## PtSeTe, atomically thin sheet
DFT-LDA results
remark: doubtful
workfunction: 5.28 eV

## ScIn₃N₄ (Pm-3m)
SCAN results
average volume per atom: 12.3 Å³ per atom

## TaAs (I41md), -0.75% biaxial strain in the (001) plane
DFT-LDA results
lowest optical-branch frequency at the BZ center (negative for an imaginary mode): 128.2 1/cm

## SnGeSi₂O₈ (Imm2), biaxially strained by +2% in the (010) plane
DFT-LDA results
calculated min. direct gap: 2.027 eV

## zinc tin nitride (P3m1)
DFT-LDA results
lowest optical-branch frequency at the BZ center (negative for an imaginary mode): 96.46 1/cm

## ZrNbC₂ (P4/mmm)
DFT (PBEsol) results
N(E) within ~0.2 eV of EF: 0.310 states/eV per atom
average Fermi velocity: 6.696 10⁵ m/s
VRH shear modulus G: 201.4 GPa
Hill Young's modulus EH: 486.4 GPa
c11: 528.3 GPa
c12: 188.2 GPa
observed: Zr0.5Nb0.5C (alloy, Fm-3m): Young's modulus = 451 GPa (before irradiation)

## PbCdS₂ (P3m1)
DFT (PBEsol) results
average volume per atom: 28.9 Å³ per atom

## ScGaO₃ (R32)
DFT (PBE) results
VRH shear modulus G: 77.54 GPa
Hill Young's modulus EH: 204.0 GPa
c11: 315.5 GPa
c12: 148.0 GPa
c13: 116.5 GPa